Calculated properties

| Formula | System | Method | Remark | Result |
|---|---|---|---|---|
| zincite (ZnO) | S incorporated on the O sublattice adjacent to a Zn vacancy defect, charge 0, Cs symmetry, local vibrational mode: the 2nd highest of 4 found about its light atoms, mostly of atoms other than the defect's S, in a phonon gap | RPBE at r2SCAN's lattice | its lab check passed, but had no case like this | harmonic frequency 371 1/cm |
| Rh(C5H7O2)(CO)₂ adsorbed on Rh(211) with 11.2 preadsorbed B per nm² | 1.78 nm² cell, acac: acetylacetonate | rev-vdW-DF2 | the surface itself rearranges | net Bader charge of the adsorbate -0.36 e; adsorption-induced work function shift Δφ -0.25 eV; highest unscaled harmonic adsorbate frequency ω_max 3046 1/cm |